Computed values

Q: What does r2SCAN molecular dynamics give for one impact of a neutral 25 eV Kr atom on bromine-terminated silicon (100) in the 2×1 reconstruction (one Br at each end of every dimer) (normal incidence, impact parameter 0.93 Å to Br (2.1 Å above the top) and 0.70 Å to Si (at the top), slab at 0 K) (remark: not checked against measurements; a longer run might end differently; one trajectory, not a mean)?
A: The number of target bonds broken and not re-formed is 0.00.